DFT results

When a free-standing (110) film of 10 cation layers cut from zinc blende (F-43m) AlN (indexed on a 4.4 × 4.4 × 4.4 Å cell, 2×2 cell, with 3 H2O taken up on each face per 54 Å² cell) is calculated with LDA on r2SCAN+rVV10 geometries (remark: not checked against measurements), the formation energy from bulk wurtzite (P63mc) and free H2O molecules at 0 K is -51.9 meV per cation and the energy of the crystal that it was cut from relative to the bulk wurtzite (P63mc) phase is 45.3 meV per cation.

When a substrate-free film of 10 cation layers cut parallel to (11-20) from a wurtzite-type GaN crystal (P63mc) (4 H2O adsorbed on each surface per 29 Å² cell) is calculated with one-shot HSE06 on r2SCAN+rVV10 orbitals and geometries (remark: not checked against measurements), the formation energy from bulk wurtzite (P63mc) and free H2O molecules at 0 K is -232.0 meV per cation.

We ran LDA on r2SCAN+rVV10 geometries on a free-standing (11-20) film of 10 cation layers cut from wurtzite (P63mc) ZnO (with 2 H2O taken up on each face per 29 Å² cell) (remark: not checked against measurements) and found that its formation energy from bulk wurtzite (P63mc) and free H2O molecules at 0 K is -108.1 meV per cation.